clean (100)-oriented TiN surface, reaction HfCl4 → HfCl3* + Cl* at a full inhibitor layer of pyridine (bound by pyridine → C5H4N* + ½ H2; 4.5 per nm²), 1.78 nm² cell, gas at 10 Pa | transition-state theory on optB88-vdW//r2SCAN+rVV10 (remark: not checked against measurements; from a constrained structure, not a true saddle; other bonds change too; the inhibitors move aside, over an unknown barrier; the top may be a constrained point on the way into the layer; the top may be too high; with estimated vibrations) | log10 of the rate constant of the reaction from the adsorbed state in s⁻¹ (250 °C): -6.2 | log10 of the reverse rate constant in s⁻¹ (250 °C): 0.9 | log10 of the forward rate per site in s⁻¹, ignoring the reverse reaction (250 °C): -14.7
hydroxylated monoclinic HfO$_2$($\bar{1}$11) surface with 2.3 terminal and 2.3 bridging OH groups per nm², reaction O-H* + MoCl5 → O-MoCl4* + HCl (with that O pulled off the surface), 1.31 nm² cell | HSE06-D3(BJ)//r2SCAN+rVV10 (remark: r2SCAN+rVV10 missed its lab check on barriers; a lower path may exist; includes a rearrangement of the surface; other bonds change too) | activation barrier (from the adsorbed state): 1.38 eV
methylated a-SiO$_2$ slab modeling SiOCH, bearing 2.8 Si-CH$_3$ groups and 1.4 OH groups per nm², reaction OH* + Si(OH)(OtBu)3 → C12H27O4Si* + H2O (Si(OH)(OtBu)3 = tris(tert-butoxy)(hydroxy)silane) at a full inhibitor layer of (dimethylamino)trimethylsilane (bound by SiMe3(NMe2) + H* → SiC3H9* + C2H7N; 0.7 per nm²), 1.45 nm² cell, gas at 10 Pa | transition-state theory on rev-vdW-DF2//r2SCAN+rVV10 (remark: not checked against measurements; one patch of a glass that a learned potential made; the slab may have a lower form; with estimated vibrations) | log10 of the net rate per site in s⁻¹, ignoring competing reactions (150 °C): -14.6 | log10 of the net rate per site in s⁻¹, ignoring competing reactions (250 °C): -12.5 | log10 of the net rate per site in s⁻¹, ignoring competing reactions (350 °C): -11.1
bare W(110), MoF6 adsorbed on a full inhibitor layer of (dimethylamino)trimethylsilane (bound by SiMe3(NMe2) → SiC5H14N* + ½ H2; 2.0 per nm²), less one molecule per cell,, 1.48 nm² cell | r2SCAN+rVV10 (remark: not checked against measurements) | molecular adsorption energy (negative if bound): -4.11 eV